DFT results

HCHO adsorbed on Al/Ru-terminated RuAl(110)
functional: detailed balance with unit sticking on r²SCAN+rVV10//rev-vdW-DF2
remark: the same calculation in rev-vdW-DF2 missed its lab check on binding energies; the slab's lower magnetic state isn't used
common logarithm of the desorption rate coefficient k$_{des}$ in s⁻¹ at 200 °C: -3.6
common logarithm of the desorption rate coefficient k$_{des}$ in s⁻¹ at 300 °C: 0.1
common logarithm of the desorption rate coefficient k$_{des}$ in s⁻¹ at 400 °C: 2.6

AlH3(N(CH3)3) adsorbed on Al/Cu-terminated η2-CuAl(001) (axes b < c < a)
functional: detailed balance with unit sticking on rev-vdW-DF2
remark: this method missed its lab check on binding energies
common logarithm of the desorption rate coefficient k$_{des}$ in s⁻¹ at 200 °C: -4.2
common logarithm of the desorption rate coefficient k$_{des}$ in s⁻¹ at 300 °C: -0.3
common logarithm of the desorption rate coefficient k$_{des}$ in s⁻¹ at 400 °C: 2.4

Al(N(CH3)2)2(CH3) adsorbed on Al-terminated D023-ZrAl3(110)
functional: detailed balance with unit sticking on rev-vdW-DF2
remark: this method missed its lab check on binding energies
common logarithm of the desorption rate coefficient k$_{des}$ in s⁻¹ at 200 °C: -8.7
common logarithm of the desorption rate coefficient k$_{des}$ in s⁻¹ at 300 °C: -3.6
common logarithm of the desorption rate coefficient k$_{des}$ in s⁻¹ at 400 °C: -0.1

MoBr3 adsorbed on Si-terminated hexagonal MoSi2(10-11)
functional: detailed balance with unit sticking on RPBE//rev-vdW-DF2
remark: the same calculation in rev-vdW-DF2 missed its lab check on binding energies; the surface itself rearranges; some starts fell apart, so it may be short-lived
common logarithm of the desorption rate coefficient k$_{des}$ in s⁻¹ at 200 °C: -5.0
common logarithm of the desorption rate coefficient k$_{des}$ in s⁻¹ at 300 °C: -0.9
common logarithm of the desorption rate coefficient k$_{des}$ in s⁻¹ at 400 °C: 2.0

CH$_{3}$CH(CH$_{3}$)NCHCH$_{3}$ on Co/Si-terminated CoSi$_{2}$(110)
functional: detailed balance with unit sticking on r²SCAN+rVV10//rev-vdW-DF2
remark: the same calculation in rev-vdW-DF2 missed its lab check on binding energies
common logarithm of the desorption rate coefficient k$_{des}$ in s⁻¹ at 200 °C: -0.6
common logarithm of the desorption rate coefficient k$_{des}$ in s⁻¹ at 300 °C: 2.7
common logarithm of the desorption rate coefficient k$_{des}$ in s⁻¹ at 400 °C: 5.1